Simulation summary

We ran ωB97X-D3(BJ) on the initial complex formed between Pt(CH3)2(CO) and Cl2 in the gas phase before the oxidative-addition step that yields Pt(CH3)2Cl2(CO) (spin singlet) and found that its scissile Cl–Cl bond distance is 1.99 Å, its Mayer bond order of the Cl-Cl bond cleaved in the reaction is 1.06, its internuclear distance R(Pt–Cl) for the shorter bond formed on going from reactants to products is 2.44 Å, its bond order from Mayer analysis of the shorter Pt–Cl bond formed on going from reactants to products is 0.31, its Pt-Cl distance, longer of the reaction's new bonds is 3.72 Å and its Mayer bond order (MBO) of the longer Pt–Cl bond made in the reaction is 0.02. When the gas-phase oxidative addition TaHCp2 + Cl2 → TaHCp2Cl2 is calculated with ωB97X-D3(BJ), the product-state d_Cl–Cl of the scissile bond after cleavage is 3.09 Å, the Mayer BO of the ruptured Cl-Cl bond at the product geometry is 0.00, the Ta-Cl bond distance in the product (shorter new bond) is 2.46 Å, the Mayer bond order, Ta–Cl (shorter new bond, product) is 0.95, the product-state d(Ta–Cl) for the longer new bond is 2.49 Å and the Mayer bond index of the longer new Ta–Cl bond in the product is 0.87.